Simulation summary

SrRu2Ge2 [I4/mmm]
functional: DFT (r2SCAN)
K_0: 83 GPa

Heusler Ni2HfAl
functional: the bands' velocities (r2SCAN, with PBEsol's spin-orbit correction)
ω_p (r2SCAN + SOC correction, if any): 4.61 eV

Sc3Ni4Ge4 [No. 71]
functional: r2SCAN, with independent particles
imaginary refractive index k of the film at 365 nm: 2.28
film refractive index at 365 nm: 2.42

tetragonal TlInSe2
functional: AMSET without the carriers' screening of phonons (r2SCAN's bands fitted to HSE06's, with spin-orbit coupling)
p-type carrier mobility at 600 K computed with AMSET: 11 cm2/V·s
maximum p-type power factor at 600 K from AMSET: 2.9 μW/(cm K²)
p-type Seebeck coefficient S (10¹⁹ cm⁻³, 600 K, AMSET): 312 uV/K
ZT_max (p-type, T = 600 K, κ_ph assumed): 0.15
hole drift mobility along the second-best axis at T = 600 K from AMSET: 14 cm2/V·s
inverse hole lifetime due to polar phonons in the impurity-free crystal at 600 K: 342.4 per ps